Simulation summary

r2SCAN predicts that the Σ3 (112) symmetric tilt grain boundary about the [11̄0] axis in CsCl-type NiAl, with Ta substituting for Al (1.24 solute atoms per nm²) (remark: not checked against measurements) has a segregation energy from the same sort of site in bulk NiAl (negative if bound) at the most stable site of -0.07 eV.